According to PBEsol, Ni4SiGe3 [Pm] (-2.4% biaxial strain in the (100) plane) has a density of states within about 0.2 eV of the Fermi level of 0.279 states/eV per atom, an energy relative to the unstrained cell of 7.728 meV/atom and a mean in-plane stress, positive in tension of -4.187 GPa.